Crystal  Space group  System  experimental value  Method  Remark  Result
LaZnGe3  I-4m2  -  -  DFT-PBEsol  without LO-TO splitting  highest-frequency Γ mode without LO–TO splitting 187 cm⁻¹
MgCdAsO4F  C2/c, #15  -  -  DFT-r2SCAN  -  formation energy -2.13 eV per atom
CdAl4As4S  R3m  -  -  DFT-r2SCAN  -  mean atomic volume 23.3 Å^3/atom
intermetallic IrCuIn2  Pmmm, #47  -  -  DFT-HSE06  -  calculated bandgap energy 0.00 eV
ordered Mg0.25Zn0.25Hg0.5S  Cm, #8  -  -  DFT-r2SCAN  -  mean atomic volume 23.5 Å^3/atom
ordered Cd0.6Zn0.4Se0.8Te0.2  Cm, #8  -  -  DFT-r2SCAN  -  directional harmonic mean hole mass ⟨1/mh*⟩⁻¹ 0.258 m0; maximum zone-centre phonon frequency ω_max of the modelled cell 210.9 cm⁻¹
ordered Cd0.5Zn0.5S0.875Se0.125  P3m1, #156  -  -  DFT-r2SCAN  -  formation energy -0.86 eV per atom
L10 ZnPt  P4/mmm  on the lattice of MnPt  -  DFT-PBEsol  -  calculated bandgap energy 0.00 eV
ZrBa2GeO6  Fm-3m, #225  -  -  PET-OMAD-S (machine-learned potential)  -  polycrystalline longitudinal sound velocity 6.572 km s⁻¹; isotropic aggregate VS 3.800 km s⁻¹; Debye temperature from elastic constants 532.8 K
Pd3Al  I4/mcm  -  -  LDA+SOC  -  calculated bandgap energy 0.00 eV
SrHfV2O8  P-3m1  -  -  DFT-HSE06  -  calculated bandgap energy 4.67 eV
ordered Sn0.5Ge0.5S0.5Te0.25Se0.25  Pm, #6  -  -  r2SCAN+rVV10  -  directional harmonic mean hole mass ⟨1/mh*⟩⁻¹ 0.997 m0; maximum zone-centre phonon frequency ω_max of the modelled cell 270.6 cm⁻¹; E_mix (ref. SnGeSSe and SnGeSTe, both Pmn21) 4.477 meV per atom
yttrium silver phosphide (YAgP)  P-6m2, #187  -  -  DFT-HSE06  -  density of electronic states g(E) within roughly 0.2 eV on either side of the Fermi level 0.425 states/eV per atom; mean Fermi speed 5.149 10⁵ m/s; Hill-averaged shear modulus GH 36.63 GPa; Hill-averaged Young's modulus 97.60 GPa; stiffness matrix element C11 165.4 GPa; stiffness matrix element C12 127.5 GPa
orthorhombic CuGeO3  Pmma  -  -  LDA+U  not the ground state  magnetization M 0.20 μB/atom
Sc2SiS  R-3m, #166  -  -  DFT-HSE06  -  mean atomic volume 19.1 Å^3/atom
Ga4NAs2Bi  I-42m, #121  -  -  PET-OMat-S (machine-learned potential)  -  Hill-averaged shear modulus GH 39.30 GPa; Hill-averaged Young's modulus 98.33 GPa; stiffness matrix element C11 106.9 GPa; stiffness matrix element C12 44.33 GPa; stiffness matrix element C13 48.92 GPa; stiffness matrix element C33 94.75 GPa
copper zinc aluminum sulfide (CuZn2AlS4)  I-4, #82  -  -  DFT-PBEsol  without LO-TO splitting  highest-frequency Γ mode without LO–TO splitting 437 cm⁻¹
Al2SrS2Se2  Cccm, #66  -  -  DFT-r2SCAN  -  formation energy -1.59 eV per atom
wurtz-stannite copper zinc silicon sulfide  -  -  smallest direct gap = 3.32 eV (wurtz-stannite, 300 K)  DFT-HSE06  -  calculated direct band gap 2.684 eV
LuNaSb2O6  R3, #146  on the lattice of NaLuBi2O6  -  DFT-r2SCAN  -  mean NN distance 2.069 Å; average distance from the Sb site to its 6 nearest neighbors 2.242 Å
strontium orthosilicate  I4/mmm, #139  -  -  AFQMC  -  cohesive energy 5.811 eV per atom
AuRhS2  R-3m  -  -  DFT-PBEsol  -  stiffness matrix element C13 104.4 GPa; stiffness matrix element C33 335.3 GPa; stiffness matrix element C44 20.41 GPa; Voigt-Reuss-Hill Poisson ratio ν_VRH 0.369; polycrystalline longitudinal sound velocity 4.536 km s⁻¹; isotropic aggregate VS 2.067 km s⁻¹
intermetallic Nb3W2V  P4/mmm, #123  -  -  DFT-HSE06  -  formation energy 0.01 eV per atom
PtV2S4Se2  P3m1, #156  -  -  r2SCAN+rVV10  -  magnetization M 0.23 μB/atom
ordered MgGe0.5Si0.5As2  I-4, #82  -  -  DFT-HSE06  -  mean atomic volume 24.1 Å^3/atom
yttrium scandium indium nitride (YSc3In2N6)  P3m1, #156  -  -  HISS  -  effective mass of electrons 0.43 m0
TiCdCu2S2Se2  C2, #5  -  -  optB88-vdW  doubtful: it includes the strain energy of another functional's geometry  formation energy -0.71 eV per atom
ordered In0.25Ga0.75As  Amm2, #38  -  -  GFN1-xTB (tight binding)  -  mean atomic volume 24.3 Å^3/atom
molybdenum silicide (Mo2Si)  I4/mcm, #140  +5.4% shear strain between [100] and [001]  -  WC  -  density of electronic states g(E) within roughly 0.2 eV on either side of the Fermi level 0.804 states/eV per atom
Ga3PAs2  Pmm2, #25  -  -  PET-OMat-S+D3(BJ) (machine-learned potential)  -  average lattice thermal conductivity at 300 K 25.17 W m-1 K-1; Tr(κL)/3 at 300 K with zero isotopic mass variance 25.58 W m-1 K-1
MnCo3Ga4  P4/mmm  -  -  PBEsol+DMFT  -  calculated bandgap energy 0.00 eV
ordered Zr0.5Ti0.5SiO4  C222, #21  -  -  r2SCAN+D3(BJ)-ATM  -  mean atomic volume 10.6 Å^3/atom